Compound & Symmetry & Case & Method & Calculated lowest direct band-gap energy E_dir [eV] \\
\hline
SrPtPoO6(11-20) & P312 & 10.8 Å thick film & DFT-HSE06 & 1.438 \\